Task: estimate the r2SCAN+rVV10 result for InSn$_{2}$Te$_{3}$ [#164].
Answer: NN In–Te separation 3.13 Å and NN Sn–Te separation 3.13 Å

Q: What does r2SCAN give for LaB$_{2}$C [#166]?
A: The NN B–C separation is 1.49 Å and the NN La–C separation is 2.59 Å.

Q: What does r2SCAN give for BiNi$_{2}$Se$_{3}$ [#164]?
A: The NN Ni–Se separation is 2.36 Å and the NN Bi–Ni separation is 2.74 Å.

Q: What does r2SCAN give for ScCu$_{6}$Zn$_{6}$ [#71]?
A: The Cu–Cu nearest-neighbor distance is 2.43 Å, the NN Cu–Zn separation is 2.47 Å and the NN Sc–Zn separation is 2.89 Å.